Crystal	Symmetry	System	Method	Remark	Rigid ΔW_sep per In atom (doped minus pure crystal) [eV]	Maximum traction under rigid separation (estimated at the r2SCAN peak-traction opening) [GPa]	Relative change in peak traction compared with the pure crystal, estimated at the r2SCAN peak opening [%]
Cu	Fm-3m, cubic	cleavage through a sheet of In on Cu sites in the (111) plane, 18.09 In atoms/nm² (1 per primitive in-plane cell), charge-neutral supercell, cleaved between atomic layers 2.06 Å apart	RPBE on rescaled r2SCAN geometries	not checked against measurements	-0.53	6.28	-63.7